Relaxed structures from a DFT study of Pt on Al's site in Al2O3 (R-3c)

They can include metastable forms and reference structures, such as a clean host or a free molecule. Learned potentials proposed many of the starting structures, and made any amorphous part.

A periodic cell (Al75O114Pt, charge -4, net moment 1 μB), relaxed in HSE06:
190
Lattice="4.7596 10.9917 -4.3321 7.1393 -9.6178 -4.3321 -11.8989 -1.374 -4.3321" pbc="T T T"
O 0.93 -1.527 -11.684
Al -0.03 -0.031 -11.202
Al 0.024 -2.743 -10.616
Al 2.375 1.352 -10.584
Al -2.39 1.419 -10.529
O -3.102 -5.373 -9.754
O -0.736 -1.262 -9.754
O -0.915 -4.124 -9.748
O -3.109 -2.853 -9.745
O 1.666 -2.906 -9.707
O 4.035 -1.27 -9.743
O -3.335 0.022 -9.701
O 1.474 0.026 -9.699
O 6.209 -0.007 -9.747
O -0.729 1.284 -9.719
O 4.04 1.263 -9.74
O -3.127 2.879 -9.715
O 1.656 2.859 -9.747
O -0.922 4.128 -9.737
O -3.096 5.372 -9.741
Al -4.754 -5.46 -8.914
Al 0.003 -5.493 -8.91
Al -2.372 -1.367 -8.895
Al 2.373 -1.379 -8.899
Al 7.171 -1.365 -8.916
Al 0 2.745 -8.898
Al 4.757 2.747 -8.913
Al -4.775 2.752 -8.896
Al -2.359 6.861 -8.899
Al 0.01 -0.003 -8.46
Al -4.803 -8.205 -8.432
Al -2.362 -4.112 -8.427
Al 2.376 -4.117 -8.41
Al -4.754 0.003 -8.419
Al 4.765 -0.006 -8.426
Al 9.559 0.053 -8.383
Al -2.386 4.121 -8.416
Al 2.375 4.101 -8.429
Al -4.728 8.243 -8.413
O -3.826 -9.574 -7.556
O -1.641 -8.351 -7.586
O 0.728 -6.764 -7.587
O -4.038 -6.748 -7.583
O -6.222 -5.474 -7.569
O -1.472 -5.519 -7.61
O 3.298 -5.487 -7.576
O 0.719 -4.258 -7.599
O -4.03 -4.234 -7.6
O 5.489 -4.224 -7.585
O -6.395 -2.635 -7.597
O -1.645 -2.637 -7.582
O 3.139 -2.63 -7.607
O 7.876 -2.634 -7.582
O -3.841 -1.376 -7.599
O 0.922 -1.377 -7.589
O 5.692 -1.37 -7.581
O 10.448 -1.404 -7.562
O -6.389 -0.103 -7.578
O -1.647 -0.114 -7.592
O 3.13 -0.114 -7.587
O 7.87 -0.11 -7.569
O -4.033 1.501 -7.582
O 0.725 1.496 -7.591
O 5.499 1.484 -7.585
O -6.218 2.742 -7.579
O 3.309 2.729 -7.602
O -1.468 2.755 -7.58
O 8.004 2.805 -7.555
O -4.037 4.014 -7.575
O 0.722 4 -7.592
O 5.471 4.008 -7.589
O -6.405 5.581 -7.59
O -1.655 5.589 -7.57
O 3.094 5.559 -7.595
O 0.839 6.806 -7.595
O -3.797 6.853 -7.565
O -1.631 8.125 -7.567
O -6.438 -8.306 -7.525
O -3.995 9.743 -7.537
O 10.079 1.559 -7.384
Al -2.386 -6.885 -6.753
Al 2.374 1.363 -6.75
Al 2.382 -6.864 -6.735
Al -7.155 -6.844 -6.731
Al 9.531 -2.752 -6.738
Al -4.76 -2.741 -6.748
Al 4.756 -2.742 -6.736
Al -7.142 1.368 -6.737
Al -2.368 1.365 -6.737
Al 7.151 1.393 -6.737
Al -4.762 5.5 -6.734
Al -0.011 5.47 -6.729
Al 4.736 5.473 -6.731
Al -2.37 9.61 -6.731
Al 0.012 -2.759 -6.64
Al 2.366 -9.616 -6.279
Al -4.776 -5.501 -6.271
Al -0.002 -5.503 -6.275
Al 7.143 -1.36 -6.265
Al -9.539 2.736 -6.271
Al -4.754 2.745 -6.255
Al 4.761 2.731 -6.265
Al -2.376 6.863 -6.251
Al 2.356 6.888 -6.333
Al 7.149 6.88 -6.268
Al 4.784 -5.496 -6.24
Al -7.146 -1.384 -6.248
Al -2.355 -1.378 -6.241
Al 2.357 -1.364 -6.244
Al 0.007 2.724 -6.249
O -0.753 -4.072 -5.483
O -3.351 -2.766 -5.491
O 1.518 -2.803 -5.536
O -3.153 0.118 -5.481
O 1.675 0.163 -5.479
O 1.683 2.676 -5.474
O 3.903 -9.67 -5.382
O 1.622 -8.118 -5.434
O 6.303 -7.892 -5.364
O -0.93 -6.882 -5.432
O 3.803 -6.841 -5.406
O -3.127 -5.636 -5.447
O 1.636 -5.605 -5.412
O 6.413 -5.509 -5.408
O -5.486 -4.024 -5.424
O 4.035 -4.004 -5.412
O -7.975 -2.779 -5.409
O 6.218 -2.721 -5.419
O -10.019 -1.5 -5.372
O -5.494 -1.485 -5.419
O -0.732 -1.509 -5.397
O 4.032 -1.479 -5.417
O -7.84 0.13 -5.41
O 6.406 0.119 -5.421
O -10.437 1.378 -5.414
O -5.678 1.377 -5.416
O -0.936 1.381 -5.442
O 3.861 1.374 -5.424
O -7.869 2.639 -5.423
O -3.115 2.644 -5.418
O 6.401 2.642 -5.409
O -5.486 4.216 -5.418
O -0.727 4.226 -5.415
O 4.037 4.18 -5.411
O -3.29 5.48 -5.413
O 1.449 5.499 -5.421
O 6.221 5.482 -5.422
O 3.986 6.608 -5.385
O -0.731 6.757 -5.398
O 6.499 8.318 -5.379
O 1.674 8.37 -5.429
Al -2.39 -4.161 -4.692
Al 4.741 8.202 -4.721
Al 4.727 -8.243 -4.56
Al 2.337 -4.077 -4.585
Al -9.517 0.002 -4.578
Al -4.752 -0.011 -4.577
Al 4.762 0.003 -4.566
Al -2.377 4.115 -4.558
Al 2.376 4.122 -4.582
Al 0.021 0.012 -4.414
Al 2.362 -6.843 -4.098
Al -4.735 -2.755 -4.084
Al 4.739 -2.742 -4.089
Al -7.136 1.372 -4.099
Al -2.383 1.367 -4.112
Al 2.382 1.373 -4.117
Al 0.006 5.489 -4.083
Al 4.75 5.479 -4.087
Al -0.123 -2.634 -3.743
O -1.925 -2.968 -3.488
O 0.985 -1.263 -3.539
O -1.557 -0.027 -3.413
O 0.769 1.358 -3.382
O -4.041 -1.254 -3.254
O 3.354 0.025 -3.254
O -4.051 1.282 -3.274
O -1.665 2.872 -3.257
O 3.122 2.859 -3.257
O 3.093 -5.367 -3.243
O 0.893 -4.127 -3.244
O 3.117 -2.863 -3.242
O -6.222 0 -3.249
O 0.919 4.117 -3.248
O 3.103 5.364 -3.238
Al -2.265 -1.334 -2.398
Al 2.325 -1.305 -2.403
Al 0.004 2.624 -2.414
O -0.617 -2.208 -2.008
Pt -0.377 -0.475 -0.853

A periodic cell (Al75O114Pt, charge -3), relaxed in HSE06:
190
Lattice="4.7596 10.9917 -4.3321 7.1393 -9.6178 -4.3321 -11.8989 -1.374 -4.3321" pbc="T T T"
Al -0.016 -0.007 -11.082
Al -0.022 -2.738 -10.586
Al -2.381 1.356 -10.592
Al 2.379 1.364 -10.599
O -3.111 -5.4 -9.754
O -0.913 -4.162 -9.806
O -3.1 -2.879 -9.786
O -0.722 -1.25 -9.781
O -3.32 0.008 -9.788
O 1.468 -0.002 -9.76
O -0.699 1.295 -9.817
O -3.106 2.857 -9.754
O 1.634 -2.855 -9.747
O 4.013 -1.253 -9.746
O 6.173 0.013 -9.704
O 4.018 1.269 -9.749
O 1.658 2.834 -9.748
O -0.925 4.121 -9.749
O -3.133 5.363 -9.738
Al -4.758 -5.491 -8.895
Al -0.002 -5.489 -8.91
Al 2.373 -1.375 -8.896
Al 7.138 -1.363 -8.907
Al -0.003 2.743 -8.918
Al 4.758 2.746 -8.909
Al -4.757 2.751 -8.894
Al -2.425 6.855 -8.898
Al -2.386 -1.373 -8.732
Al -4.769 0.015 -8.468
Al 0.01 -0.002 -8.459
Al 9.518 0 -8.492
Al -4.761 -8.244 -8.42
Al -2.387 -4.125 -8.448
Al 2.356 -4.108 -8.403
Al 4.756 0 -8.418
Al -2.385 4.121 -8.417
Al 2.374 4.09 -8.429
Al -4.774 8.248 -8.425
O -3.98 -1.414 -7.8
O -1.607 -2.713 -7.72
O -1.607 -0.01 -7.744
O -3.83 -9.622 -7.594
O -6.416 -8.354 -7.592
O -1.65 -8.358 -7.588
O -4.032 -6.773 -7.578
O 0.736 -6.754 -7.585
O -6.226 -5.513 -7.587
O -1.463 -5.514 -7.593
O -4.055 -4.26 -7.607
O 0.714 -4.227 -7.577
O 5.5 -4.206 -7.576
O -6.423 -2.639 -7.59
O 3.116 -2.631 -7.58
O 7.868 -2.638 -7.584
O 0.941 -1.373 -7.599
O 5.678 -1.378 -7.585
O 10.445 -1.372 -7.606
O -6.424 -0.104 -7.6
O 3.115 -0.11 -7.58
O 7.868 -0.111 -7.608
O -4.03 1.52 -7.617
O 0.748 1.493 -7.6
O 5.482 1.502 -7.592
O 10.245 1.488 -7.611
O 3.303 2.741 -7.581
O -6.219 2.756 -7.578
O -1.443 2.763 -7.595
O 8.056 2.752 -7.595
O -4.042 4.031 -7.592
O 0.729 4.006 -7.574
O 5.485 4.014 -7.58
O -6.41 5.611 -7.588
O 3.113 5.566 -7.575
O -3.861 6.869 -7.582
O -6.412 8.135 -7.593
O -1.687 8.108 -7.562
O -4.03 9.728 -7.583
O 3.3 -5.457 -7.542
O -1.674 5.591 -7.55
O 0.917 6.831 -7.518
Al -4.691 -2.679 -6.76
Al -0.122 -2.686 -6.752
Al -2.318 1.319 -6.821
Al 7.149 1.367 -6.754
Al -7.135 -6.878 -6.732
Al -2.381 -6.877 -6.739
Al 2.384 -6.868 -6.736
Al 4.761 -2.729 -6.725
Al 9.52 -2.732 -6.743
Al -7.124 1.374 -6.738
Al 2.381 1.363 -6.737
Al -4.773 5.499 -6.726
Al -0.01 5.49 -6.72
Al 4.759 5.494 -6.733
Al -2.377 9.622 -6.737
Al 0.007 -5.48 -6.271
Al -7.171 -1.396 -6.275
Al 7.155 -1.36 -6.251
Al 4.763 2.746 -6.263
Al -9.51 2.752 -6.258
Al 0.011 2.762 -6.263
Al -2.387 6.889 -6.256
Al 7.131 6.864 -6.257
Al 2.369 -9.619 -6.248
Al -4.765 -5.469 -6.243
Al 4.768 -5.488 -6.248
Al 2.351 -1.401 -6.243
Al -4.707 2.744 -6.232
Al 2.37 6.879 -6.239
O 6.355 0.13 -5.499
O 4.033 -9.719 -5.424
O 1.645 -8.131 -5.404
O 6.423 -8.119 -5.411
O -0.911 -6.878 -5.423
O 3.844 -6.862 -5.409
O -3.105 -5.687 -5.402
O 1.656 -5.623 -5.409
O 6.421 -5.6 -5.41
O -5.599 -4.084 -5.397
O -0.719 -4.03 -5.412
O 4.06 -4.014 -5.4
O -3.455 -3.167 -5.413
O -8.105 -2.759 -5.413
O 1.554 -2.811 -5.4
O 6.219 -2.741 -5.417
O -5.617 -1.554 -5.389
O -10.253 -1.478 -5.404
O -0.436 -1.514 -5.388
O 4.025 -1.488 -5.415
Pt -2.789 -1.291 -5.377
O -7.883 0.11 -5.428
O 1.683 0.132 -5.412
O -3.178 0.626 -5.422
O -10.434 1.38 -5.415
O -5.697 1.369 -5.419
O -0.876 1.42 -5.421
O 3.843 1.381 -5.415
O -7.867 2.634 -5.416
O 1.665 2.649 -5.42
O 6.401 2.653 -5.426
O -3.096 2.859 -5.398
O -5.488 4.241 -5.411
O 4.035 4.228 -5.414
O -0.706 4.26 -5.403
O 1.47 5.491 -5.394
O 6.215 5.49 -5.416
O -3.319 5.56 -5.396
O 4.032 6.741 -5.408
O -0.737 6.765 -5.403
O 1.652 8.341 -5.399
O 6.4 8.343 -5.41
O 3.838 9.615 -5.433
Al 4.761 -8.249 -4.581
Al 2.41 -4.146 -4.568
Al -4.734 -0.067 -4.625
Al -9.518 0.003 -4.575
Al -0.004 0.011 -4.599
Al 4.767 -0.005 -4.583
Al 2.39 4.121 -4.568
Al -2.371 4.224 -4.562
Al 4.747 8.247 -4.579
Al -2.339 -4.203 -4.547
Al 2.376 -6.877 -4.095
Al -4.786 -2.812 -4.1
Al 0.057 -2.737 -4.118
Al 4.769 -2.746 -4.078
Al -7.126 1.37 -4.099
Al 2.387 1.374 -4.095
Al -2.384 1.502 -4.096
Al 0.021 5.507 -4.085
Al 4.764 5.498 -4.085
O 3.115 2.863 -3.25
O 3.107 5.381 -3.255
O 3.112 -5.396 -3.249
O 0.935 -4.135 -3.24
O -1.609 -2.922 -3.22
O 3.123 -2.873 -3.225
O 0.752 -1.257 -3.203
O -6.24 0.01 -3.244
O 3.296 -0.005 -3.249
O -1.426 0.082 -3.229
O -4.031 1.269 -3.203
O 0.753 1.28 -3.245
O -1.631 2.913 -3.224
O 0.929 4.123 -3.244
O -4.193 -1.348 -3.058
Al -2.413 -1.365 -2.591
Al 2.376 -1.383 -2.396
Al 0.016 2.75 -2.398
Al -0.004 -0.005 -1.932

A periodic cell (Al75O114Pt, charge -2, net moment 1 μB), relaxed in HSE06:
190
Lattice="4.7596 10.9917 -4.3321 7.1393 -9.6178 -4.3321 -11.8989 -1.374 -4.3321" pbc="T T T"
Al -0.011 -0.006 -11.079
Al -0.019 -2.739 -10.583
Al -2.381 1.352 -10.581
Al 2.381 1.362 -10.596
O -3.113 -5.401 -9.761
O -0.912 -4.168 -9.813
O -3.104 -2.876 -9.777
O -0.72 -1.249 -9.781
O -3.323 -0.003 -9.774
O 1.471 -0.004 -9.756
O -0.696 1.295 -9.817
O 4.032 1.264 -9.752
O -3.108 2.853 -9.751
O 1.64 -2.854 -9.748
O 4.027 -1.253 -9.749
O 6.208 0.006 -9.743
O 1.659 2.83 -9.746
O -0.928 4.118 -9.748
O -3.132 5.363 -9.74
Al -4.76 -5.501 -8.904
Al -0.001 -5.489 -8.911
Al 2.377 -1.374 -8.897
Al 7.138 -1.37 -8.905
Al -4.761 2.747 -8.897
Al -0.004 2.741 -8.915
Al 4.761 2.746 -8.906
Al -2.422 6.852 -8.903
Al -2.376 -1.376 -8.737
Al -2.38 -4.134 -8.457
Al -4.766 0.004 -8.453
Al 0.008 0.002 -8.457
Al 9.517 0 -8.45
Al -4.76 -8.251 -8.419
Al 2.362 -4.11 -8.409
Al 4.759 0.001 -8.423
Al -2.385 4.117 -8.417
Al 2.373 4.086 -8.428
Al -4.768 8.251 -8.424
O -1.617 0.01 -7.754
O -1.575 -2.725 -7.744
O -3.963 -1.414 -7.728
O -3.827 -9.627 -7.596
O -6.416 -8.357 -7.592
O -1.65 -8.36 -7.586
O -4.034 -6.779 -7.58
O 0.73 -6.753 -7.581
O -6.227 -5.517 -7.592
O -1.463 -5.516 -7.592
O 3.3 -5.463 -7.552
O -4.052 -4.276 -7.62
O 0.722 -4.233 -7.577
O 5.496 -4.214 -7.579
O -6.422 -2.643 -7.585
O 3.115 -2.63 -7.583
O 7.869 -2.636 -7.591
O 0.936 -1.37 -7.588
O 5.681 -1.375 -7.59
O 10.443 -1.374 -7.605
O -6.419 -0.106 -7.588
O 3.116 -0.11 -7.581
O 7.866 -0.113 -7.602
O -4.039 1.512 -7.603
O 0.743 1.49 -7.593
O 5.488 1.493 -7.592
O 10.245 1.486 -7.604
O 3.305 2.738 -7.581
O 8.058 2.747 -7.59
O -6.222 2.757 -7.579
O -1.45 2.76 -7.587
O -4.041 4.028 -7.59
O 0.728 4.002 -7.575
O 5.485 4.01 -7.579
O -6.408 5.613 -7.591
O -1.669 5.598 -7.561
O 3.109 5.574 -7.578
O -3.849 6.876 -7.583
O -6.411 8.135 -7.595
O -1.663 8.124 -7.576
O -4.023 9.729 -7.582
O 0.912 6.835 -7.524
Al -4.722 -2.75 -6.788
Al -0.093 -2.707 -6.755
Al -2.348 1.323 -6.794
Al -7.139 -6.882 -6.735
Al -2.383 -6.88 -6.738
Al 2.376 -6.852 -6.725
Al 4.762 -2.733 -6.732
Al 9.52 -2.739 -6.746
Al -7.129 1.379 -6.738
Al 2.379 1.364 -6.737
Al 7.146 1.367 -6.744
Al -4.77 5.503 -6.73
Al -0.01 5.483 -6.723
Al 4.758 5.49 -6.732
Al -2.373 9.621 -6.739
Al 0 -5.484 -6.27
Al 4.764 -5.491 -6.251
Al -7.125 -1.382 -6.266
Al 7.154 -1.365 -6.25
Al -9.515 2.749 -6.262
Al 4.762 2.745 -6.261
Al -0.001 2.751 -6.265
Al -2.381 6.884 -6.258
Al 7.133 6.864 -6.256
Al 2.382 -9.609 -6.249
Al -4.767 -5.489 -6.249
Al 2.359 -1.395 -6.248
Al -4.722 2.756 -6.242
Al 2.369 6.872 -6.249
Pt -2.588 -1.363 -5.595
O 6.366 0.12 -5.474
O 4.034 -9.726 -5.422
O 1.647 -8.131 -5.402
O 6.418 -8.128 -5.415
O -0.913 -6.879 -5.42
O 3.841 -6.861 -5.406
O -3.109 -5.691 -5.404
O 1.65 -5.618 -5.408
O 6.417 -5.608 -5.415
O -5.601 -4.069 -5.423
O -0.724 -4.026 -5.411
O 4.049 -4.013 -5.406
O -3.473 -3.173 -5.428
O 1.525 -2.794 -5.404
O -8.073 -2.742 -5.411
O 6.216 -2.745 -5.421
O -10.244 -1.479 -5.406
O -5.48 -1.502 -5.414
O -0.48 -1.508 -5.359
O 4.027 -1.489 -5.415
O -7.865 0.106 -5.418
O 1.677 0.126 -5.408
O -3.226 0.528 -5.392
O -10.435 1.373 -5.419
O -5.705 1.394 -5.409
O -0.906 1.4 -5.416
O 3.842 1.379 -5.415
O -7.875 2.635 -5.415
O 1.656 2.641 -5.417
O 6.4 2.646 -5.422
O -3.097 2.808 -5.406
O -5.488 4.244 -5.413
O 4.031 4.228 -5.417
O -0.713 4.251 -5.406
O -3.314 5.546 -5.404
O 1.465 5.491 -5.399
O 6.212 5.49 -5.416
O 4.03 6.749 -5.415
O -0.735 6.762 -5.407
O 1.648 8.358 -5.419
O 6.413 8.35 -5.409
O 3.835 9.616 -5.429
Al 4.76 -8.244 -4.572
Al -2.35 -4.208 -4.556
Al 2.4 -4.138 -4.571
Al -9.514 0.001 -4.575
Al -4.768 0.016 -4.56
Al 0.009 0.024 -4.574
Al 4.761 -0.005 -4.58
Al 2.385 4.119 -4.572
Al -2.375 4.2 -4.568
Al 4.757 8.245 -4.575
Al 2.377 -6.877 -4.088
Al -4.777 -2.819 -4.11
Al 4.763 -2.754 -4.085
Al 0.047 -2.745 -4.094
Al -7.141 1.385 -4.096
Al 2.391 1.374 -4.094
Al -2.393 1.477 -4.093
Al 0.015 5.501 -4.088
Al 4.761 5.498 -4.087
O 3.104 5.379 -3.261
O 3.108 -5.393 -3.248
O 0.93 -4.133 -3.238
O -1.634 -2.897 -3.235
O 3.12 -2.869 -3.231
O -4.084 -1.277 -3.212
O 0.753 -1.257 -3.2
O -6.226 0.012 -3.25
O -1.45 0.047 -3.243
O 3.307 0 -3.248
O -4.041 1.29 -3.196
O 0.743 1.273 -3.247
O -1.639 2.898 -3.23
O 3.113 2.86 -3.249
O 0.925 4.119 -3.247
Al -2.383 -1.37 -2.473
Al 2.391 -1.374 -2.396
Al 0.009 2.75 -2.399
Al 0.004 -0.004 -1.928

A periodic cell (Al75O114Pt, net moment 1 μB), relaxed in HSE06:
190
Lattice="4.7596 10.9917 -4.3321 7.1393 -9.6178 -4.3321 -11.8989 -1.374 -4.3321" pbc="T T T"
Al 0.003 0.005 -11.1
Al 0.007 -2.75 -10.601
Al -2.371 1.383 -10.604
Al 2.387 1.374 -10.596
O -0.922 -4.122 -9.751
O -3.1 -2.85 -9.751
O -0.712 -1.256 -9.784
O -3.317 0.007 -9.783
O 1.473 -0.004 -9.758
O -0.694 1.29 -9.809
O -3.108 2.856 -9.751
O -0.928 4.121 -9.753
O -3.112 -5.38 -9.748
O 1.652 -2.861 -9.749
O 4.034 -1.263 -9.745
O 6.218 0 -9.748
O 4.034 1.261 -9.747
O 1.658 2.85 -9.75
O -3.124 5.372 -9.745
Al -2.358 -1.335 -8.967
Al -4.767 -5.498 -8.903
Al 0.001 -5.494 -8.905
Al 2.388 -1.38 -8.905
Al 7.137 -1.376 -8.904
Al 4.761 2.748 -8.905
Al -4.758 2.756 -8.905
Al 0.002 2.755 -8.917
Al -2.409 6.858 -8.902
Al 0.046 0.025 -8.469
Al -4.759 -8.243 -8.427
Al -2.392 -4.14 -8.439
Al 2.386 -4.124 -8.427
Al -4.781 0.024 -8.444
Al 4.762 0.001 -8.423
Al 9.517 -0.001 -8.436
Al -2.381 4.127 -8.427
Al 2.378 4.106 -8.423
Al -4.761 8.248 -8.426
O -1.63 0.054 -7.788
O -3.828 -9.618 -7.598
O -6.415 -8.351 -7.595
O -1.651 -8.354 -7.581
O -4.033 -6.761 -7.583
O 0.725 -6.755 -7.579
O -6.221 -5.503 -7.591
O -1.46 -5.496 -7.581
O 3.305 -5.494 -7.58
O -4.036 -4.24 -7.585
O 0.74 -4.24 -7.581
O 5.49 -4.234 -7.579
O -1.582 -2.663 -7.632
O -6.42 -2.64 -7.579
O 3.112 -2.635 -7.584
O 7.869 -2.634 -7.577
O -3.896 -1.393 -7.622
O 0.928 -1.366 -7.587
O 5.683 -1.372 -7.579
O 10.443 -1.374 -7.59
O -6.415 -0.107 -7.582
O 3.114 -0.111 -7.58
O 7.868 -0.112 -7.588
O -4.035 1.489 -7.584
O 0.747 1.495 -7.592
O 5.49 1.487 -7.583
O 10.247 1.487 -7.598
O -6.218 2.749 -7.579
O 3.308 2.745 -7.58
O -1.447 2.773 -7.587
O 8.061 2.752 -7.593
O -4.034 4.01 -7.585
O 0.732 4.006 -7.578
O 5.488 4.011 -7.579
O -6.411 5.607 -7.583
O -1.662 5.603 -7.569
O 3.107 5.597 -7.579
O -3.844 6.869 -7.581
O -6.409 8.132 -7.595
O -1.661 8.125 -7.571
O -4.027 9.73 -7.582
O 0.909 6.839 -7.528
Al -2.37 1.406 -6.762
Al 7.142 1.377 -6.754
Al -7.143 -6.87 -6.743
Al -2.383 -6.873 -6.736
Al 2.376 -6.864 -6.736
Al -4.792 -2.785 -6.705
Al 0.052 -2.759 -6.727
Al 4.763 -2.747 -6.738
Al 9.522 -2.744 -6.746
Al -7.14 1.377 -6.735
Al 2.387 1.375 -6.737
Al -4.76 5.493 -6.74
Al -0.01 5.479 -6.723
Al 4.756 5.493 -6.735
Al -2.381 9.616 -6.735
Al 2.38 -9.614 -6.253
Al -4.766 -5.502 -6.251
Al -0.004 -5.498 -6.256
Al 4.76 -5.495 -6.259
Al -7.142 -1.373 -6.256
Pt -2.369 -1.368 -6.288
Al 2.39 -1.367 -6.256
Al 7.14 -1.37 -6.257
Al -4.76 2.747 -6.254
Al 0.009 2.747 -6.266
Al -9.52 2.751 -6.256
Al 4.761 2.751 -6.258
Al -2.379 6.868 -6.254
Al 7.134 6.868 -6.258
Al 2.365 6.863 -6.247
O 4.032 -9.73 -5.423
O 1.648 -8.131 -5.412
O 6.412 -8.132 -5.422
O -0.92 -6.872 -5.414
O 3.836 -6.866 -5.418
O -3.113 -5.643 -5.408
O 1.649 -5.608 -5.414
O 6.412 -5.609 -5.419
O -5.562 -4.052 -5.42
O -0.73 -4.005 -5.416
O 4.036 -4.01 -5.416
O 1.485 -2.759 -5.417
O -8.071 -2.746 -5.412
O 6.219 -2.745 -5.416
O -10.247 -1.483 -5.414
O -5.496 -1.495 -5.413
O -0.599 -1.482 -5.369
O 4.035 -1.485 -5.415
O -7.87 0.114 -5.415
O 1.669 0.121 -5.411
O 6.408 0.117 -5.417
O -3.163 0.221 -5.372
O -10.441 1.376 -5.418
O -5.693 1.379 -5.409
O -0.922 1.369 -5.433
O 3.845 1.377 -5.414
O -7.873 2.64 -5.413
O 1.655 2.636 -5.414
O 6.409 2.644 -5.418
O -3.105 2.664 -5.421
O -5.489 4.235 -5.416
O -0.723 4.229 -5.41
O 4.03 4.233 -5.413
O -3.304 5.5 -5.413
O 1.458 5.488 -5.396
O 6.212 5.496 -5.415
O -0.735 6.753 -5.4
O 4.026 6.756 -5.418
O 1.648 8.357 -5.415
O 6.41 8.352 -5.416
O 3.834 9.614 -5.423
O -3.447 -2.958 -5.348
Al 4.757 -8.241 -4.582
Al -2.382 -4.166 -4.552
Al 2.389 -4.128 -4.572
Al -9.519 0.002 -4.576
Al -4.793 -0.007 -4.553
Al 0.026 0.032 -4.554
Al 4.761 -0.002 -4.57
Al -2.376 4.131 -4.574
Al 2.381 4.12 -4.568
Al 4.759 8.243 -4.58
Al 2.377 -6.87 -4.093
Al -4.774 -2.789 -4.062
Al 0.008 -2.752 -4.069
Al 4.758 -2.75 -4.091
Al -7.145 1.381 -4.09
Al -2.388 1.391 -4.082
Al 2.394 1.379 -4.091
Al 0.004 5.496 -4.084
Al 4.758 5.495 -4.09
O 3.105 -5.385 -3.251
O -1.66 -2.866 -3.257
O -4.037 -1.268 -3.256
O -1.455 0.003 -3.259
O 0.735 1.268 -3.251
O 0.922 -4.126 -3.246
O 3.11 -2.863 -3.247
O 0.741 -1.26 -3.23
O -6.224 0.001 -3.246
O 3.305 0.002 -3.247
O -4.041 1.27 -3.232
O -1.647 2.863 -3.25
O 3.11 2.863 -3.247
O 0.924 4.121 -3.243
O 3.11 5.385 -3.246
Al -2.384 -1.376 -2.422
Al 2.386 -1.375 -2.402
Al 0.002 2.75 -2.405
Al 0.002 -0.005 -1.921
